{"compound": "La3Sn7 on SiGe (110)", "method": "r2SCAN with HSE06 band edges", "remark": "this method failed its lab check", "Schottky barrier height for electrons [eV]": 0.85, "Schottky barrier height for holes [eV]": 0.18}
{"compound": "Pt3Sn on AlN (0001)", "method": "r2SCAN with HSE06 band edges", "remark": "this method failed its lab check", "Schottky barrier height for electrons [eV]": 3.13, "Schottky barrier height for holes [eV]": 2.48}
{"compound": "YRh on c-BN(110)", "method": "r2SCAN with HSE06 band edges", "remark": "this method failed its lab check", "Schottky barrier height for electrons [eV]": 2.70, "Schottky barrier height for holes [eV]": 3.08}
{"compound": "Ba (110)/LaAlO3 (10−10) (rhombohedral perovskite type) interface", "method": "r2SCAN+rVV10 with HSE06 band edges", "Schottky barrier height for electrons [eV]": 0.73}
{"compound": "CaSi on Si (001), with interfacial O", "method": "r2SCAN with HSE06 band edges", "remark": "this method failed its lab check", "Schottky barrier height for electrons [eV]": 0.48, "Schottky barrier height for holes [eV]": 0.64}
{"compound": "Cr on 6H-SiC (000-1)", "method": "r2SCAN with HSE06 band edges", "remark": "this method failed its lab check", "Schottky barrier height for electrons [eV]": 0.94, "Schottky barrier height for holes [eV]": 1.97, "experiment": "Cr on SiC (6H): Schottky barrier for electrons 1.15 eV (ex-situ measurement)"}
{"compound": "NbIr (110) deposited on tetragonal HfO2 (001)", "method": "r2SCAN+rVV10 with HSE06 band edges", "remark": "this method failed a lab check: a barrier's change between two metals on one substrate", "Schottky barrier height for electrons [eV]": 1.20, "Schottky barrier height for holes [eV]": 5.10}
{"compound": "MgCu2 on c-BN (110)", "method": "r2SCAN with HSE06 band edges", "remark": "this method failed its lab check", "Schottky barrier height for electrons [eV]": 1.98, "Schottky barrier height for holes [eV]": 3.80}
{"compound": "Pd(111) on Ga2O3(11−20) (corundum structure)", "method": "r2SCAN+rVV10 with HSE06 band edges", "Schottky barrier height for electrons [eV]": 1.12, "experiment": "Pd on Ga2O3 (β): Schottky barrier for electrons 1.27 eV (1.1e+17 carriers per cm³, n-type, e-beam evaporated contact, ideality factor 1.05, I-V)"}
{"compound": "Pm-3m VRh3(100) on F-43m VFeSb(100)", "method": "r2SCAN+rVV10 with HSE06 band edges", "remark": "this method failed a lab check: a barrier's change between two metals on one substrate", "Schottky barrier height for electrons [eV]": 0.69, "Schottky barrier height for holes [eV]": 0.76}
{"compound": "I41md NbP(001) on P3121 GeO2(10-11)", "method": "r2SCAN+rVV10 with HSE06 band edges", "remark": "this method failed a lab check: a barrier's change between two metals on one substrate", "Schottky barrier height for electrons [eV]": 0.40, "Schottky barrier height for holes [eV]": 5.03}
{"compound": "Ho (10-10) deposited on orthorhombic BaTiO3 (100)", "method": "r2SCAN+rVV10 with HSE06 band edges", "remark": "this method failed a lab check: a barrier's change between two metals on one substrate; 4f levels left out", "Schottky barrier height for electrons [eV]": 0.12, "Schottky barrier height for holes [eV]": 3.39}
{"compound": "Pm-3m MgAu(100) on F-43m SiC(100)", "method": "r2SCAN+rVV10 with HSE06 band edges", "remark": "this method failed a lab check: a barrier's change between two metals on one substrate", "Schottky barrier height for electrons [eV]": 0.61, "Schottky barrier height for holes [eV]": 1.61}
{"compound": "AlB2-type YSi2 (10-11) deposited on SrCO3 (101)", "method": "r2SCAN+rVV10 with HSE06 band edges", "remark": "this method failed a lab check: a barrier's change between two metals on one substrate", "Schottky barrier height for electrons [eV]": 2.41, "Schottky barrier height for holes [eV]": 3.99}
{"compound": "Nb3Au2 on AlGaN2(10-10)", "method": "r2SCAN with HSE06 band edges", "remark": "this method failed its lab check", "Schottky barrier height for electrons [eV]": 0.67, "Schottky barrier height for holes [eV]": 3.51}
{"compound": "Co (0001)/MgO (110) (rock salt type) interface", "method": "r2SCAN+rVV10 with HSE06 band edges", "Schottky barrier height for electrons [eV]": 2.95}